Calculated properties

Within r²SCAN+rVV10, AsSe (space group P212121) is found to have an energy above hull (E_hull) of 115 meV per atom, an energy of cohesion of 2.88 eV per atom and a volumetric mass density of 4.62 g/cc. In experiments on AsSe (monoclinic, P21/c), the density is 4.811 g/cm³.
Within r2SCAN, rhombohedral CaLa2Ir intermetallic (space group R3m) is found to have an electronic density of states N(E_F) with SO coupling of 0.95 per eV per atom and a cohesive energy with SOC of 4.51 eV per atom.
Within r²SCAN+U shifted to the HSE06 gap, rhombohedral La2NiSnO6 (lanthanum nickel tin oxide) (space group R-3) is found to have an index of refraction at 589 nm for light polarized perpendicular to the c-axis of 2.14 and a n_c(589 nm) of 2.06.
Within r²SCAN+U, monoclinic TlCoTc2O8 (thallium cobalt technetium oxide) (space group C2/m) is found to have a minimum technetium–oxygen bond distance d_min of 1.72 Å, a minimum cobalt–oxygen bond distance d_min of 1.98 Å and a minimum thallium–oxygen bond distance d_min of 2.86 Å.